DFT results

According to r2SCAN, Mn3ZnN (P21/m) has a formation energy of -0.33 eV/atom.

According to r2SCAN, CaSiO3-walstromite has a formation energy of -3.26 eV/atom. When CaSiO3 (P-1) is measured, the formation enthalpy is -1634.8 kJ/mol (wollastonite, 298 K, calorimetry).

According to r2SCAN, Ga2ZnSiO6 (P4_2/nmc) has a formation energy of -2.24 eV/atom.

At the r²SCAN+rVV10 level, ScNbSe4 (P2/c) shows a formation energy of -1.17 eV/atom.

According to r2SCAN, CuCo2Ge3 (P2_12_12_1) has a formation energy of -0.01 eV/atom.

According to r2SCAN, Zr2Fe2YLiN6 (Cm) has a formation energy of -1.11 eV/atom.

At the r²SCAN+U+rVV10 level, Cr2GeO5 (P-1) shows a formation energy of -2.21 eV/atom.

At the r²SCAN+U level, MoAgPO4F2 (C2) shows a formation energy of -2.12 eV/atom.

At the r2SCAN level, FeSc (R-3m) shows a formation energy of -0.08 eV/atom.

At the r2SCAN level, BeMn6Nb6Si4B (P-62m) shows a formation energy of -0.51 eV/atom.

At the r²SCAN+U level, MnCoYO5 (Pbam) shows a formation energy of -2.36 eV/atom.

According to r2SCAN, TiGeF6 (P2_13) has a formation energy of -3.11 eV/atom.

At the r2SCAN level, PdCoCrSrP3 (Pnma) shows a formation energy of -0.68 eV/atom.

At the r²SCAN+rVV10 level, RuSiO6 (P-42_1m) shows a formation energy of -1.47 eV/atom.

At the r²SCAN+rVV10 level, PbCaTe2 (R-3m) (ISPIN = 1) shows a formation energy of -1.18 eV/atom.

According to PBEsol, AlBe2MnNb2 (Cmcm) has a formation energy of -0.17 eV/atom.